{"compound": "the reaction CH2CCHC* → CHCCHC* + H* on Ru(0001)", "method": "rev-vdW-DF2", "C–H distance in the transition state, breaking bond [Å]": 1.51, "magnitude of the TS imaginary frequency with the slab atoms held fixed [1/cm]": 830, "net Bader charge of the adsorbate at the transition state [e]": -0.92, "ΔE_ZPE‡ for the forward reaction [eV]": -0.14}